formula; symmetry; system; theory; remark; result; experimental value
tetragonal PdFeOTe; P4/nmm; -0.5% uniaxial strain along [110]; DFT-PBEsol; -; min. optical phonon freq. at Γ (imag. as negative) 34.96 1/cm; -
NbCo3Al2; P4/mmm; at 20 GPa; DFT-r2SCAN; -; min. optical phonon freq. at Γ (imag. as negative) 156.3 1/cm; -
rhombohedral In3GaSb4; R-3m; -; DFT-PBEsol; -; min. optical phonon freq. at Γ (imag. as negative) 41.08 1/cm; -
LuY4; I4/m; -; DFT-PBEsol; -; "min. optical phonon freq. at Γ (imag. as negative) 83.84 1/cm; ρ_ab (phonon-limited, 300 K) 43.85 micro-ohm cm; c-axis ρ_e-ph at 300 K 35.69 micro-ohm cm; electron-phonon coupling parameter 0.528; conduction-electron mean free path at 300 K 2.961 nm"; -
trigonal Ti6Ga2O; P-3m1; -; DFT-HSE06; -; min. optical phonon freq. at Γ (imag. as negative) 122.4 1/cm; -
tetragonal Mg2Nb2Zr; I4/mmm; on the lattice of Mg2Hf2Zr; DFT-r2SCAN; -; min. optical phonon freq. at Γ (imag. as negative) 40.47 1/cm; -
orthorhombic hafnium oxide; Pmn21; +2.25% shear strain between [100] and [010]; DFT-PBEsol; -; "min. optical phonon freq. at Γ (imag. as negative) 115.3 1/cm; ε_∞ (isotropic average) 5.112; long-wavelength index of refraction (isotropic average) 2.261"; unstrained HfO2 (phase not stated): electronic permittivity 4 (from refractive index squared), refractive index 1.95 (infrared)
triclinic MnIn2S2Se2; P1; -; SevenNet-l3i5 (machine-learned potential); -; min. optical phonon freq. at Γ (imag. as negative) 63.89 1/cm; -
rhombohedral niobium monoxide; R-3m; -; DFT-HSE06; -; min. optical phonon freq. at Γ (imag. as negative) 284.8 1/cm; -
Be3ZnSeTe3; Pm; -1% biaxial strain in the (100) plane; DFT-PBEsol; -; min. optical phonon freq. at Γ (imag. as negative) 52.61 1/cm; -
rhombohedral In7PAs6; R3m; at 4 GPa; CHGNet 0.3.0 (machine-learned potential); doubtful: it relaxed to a cell whose proportions differ from the given one's by over 8%; min. optical phonon freq. at Γ (imag. as negative) -27.12 1/cm; -
YTlSnI6; P312; on the lattice of YTlGeI6; DFT-r2SCAN; -; "min. optical phonon freq. at Γ (imag. as negative) 10.38 1/cm; ε_∞ (isotropic average) 4.940; long-wavelength index of refraction (isotropic average) 2.223"; -
cubic LiAg2Si; Fm-3m; -; PET-OMat-S (machine-learned potential); -; min. optical phonon freq. at Γ (imag. as negative) 93.79 1/cm; -
rhombohedral Sn6Si3Ge; R3m; -1% uniaxial strain along [11-20]; DFT-r2SCAN; -; min. optical phonon freq. at Γ (imag. as negative) 31.83 1/cm; -
φ-AgIn2; I4/mcm; -2% biaxial strain in the (001) plane; DFT-HSE06; -; min. optical phonon freq. at Γ (imag. as negative) 49.82 1/cm; -
cubic TiVMoPt; F-43m; -; MACE-MPA-0 (machine-learned potential); -; min. optical phonon freq. at Γ (imag. as negative) 161.9 1/cm; -